Simulation summary

crystal  space group  system  theory  remark  result
HfO2 (hafnia)  Pca21  F_O–Mg_Hf  HSE06  the host may rearrange around F_O–Mg_Hf(+1)  metastable (1+/0) level relative to the valence band maximum 1.21 eV; metastable donor ionization energy (1+/0) 4.87 eV
MgO (magnesium oxide)  -  Al_Mg–B_Mg  HSE06  Al_Mg–B_Mg(-3) can rearrange into a lower defect; Al_Mg–B_Mg(-3) has rearranged away from the named sites; the host may rearrange around Al_Mg–B_Mg(-3); some electrons of Al_Mg–B_Mg(-3) may be the host's own; Al_Mg–B_Mg can rearrange into a lower defect  metastable (2-/3-) level relative to the valence band maximum 6.29 eV; metastable (2-/3-) level's depth below the conduction band minimum 0.25 eV
zircon-type hafnium silicate  -  Al_Si–Al_Si  HSE06  -  metastable acceptor ionization energy (0/1-) 1.43 eV; metastable (0/1-) level's depth below the conduction band minimum 5.81 eV; metastable (1-/2-) level relative to the valence band maximum 0.96 eV; metastable (1-/2-) level's depth below the conduction band minimum 6.28 eV
monoclinic zirconium dioxide  P21/c  F_O–Mg_Zr  HSE06  the host may rearrange around F_O–Mg_Zr(+1)  metastable (1+/0) level relative to the valence band maximum 1.53 eV; metastable donor ionization energy (1+/0) 3.68 eV